full-Heusler ScCo2Sn, +3% (001) biaxial strain by HSE06 (remark: doubtful; without LO-TO splitting) → highest Γ-point phonon frequency 259 cm^-1